Simulation summary

K2BeS2 (space group Ibam) by r2SCAN meta-GGA => volume 23.5 Å³/atom
W2Rh3Ir3 (space group Pm) by r2SCAN meta-GGA => volume 14.2 Å³/atom
CaB5O8(OH)·H2O (space group P21/c) by HSE06 hybrid DFT => calculated least direct gap 7.40 eV, calculated band gap with spin-orbit coupling 7.33 eV
CsLaPdO3 (space group C2/m) by r²SCAN shifted to the HSE06 gap => refractive index at 589 nm (along c) 2.06, refractive index at 589 nm (perpendicular to the bc plane) 2.32, refractive index at 589 nm (along b) 2.41